At the PET-OMAD-S (machine-learned potential) level, Ta3TiCN3 (space group Pm) shows a bulk modulus of 284 GPa.
At the r2SCAN level, tetragonal LaPdMnGe$_2$ (lanthanum palladium manganese germanide) (space group I$\bar{4}$m2) (at 10 GPa) shows a magnetic moment per atom of 0.82 μ_B/atom.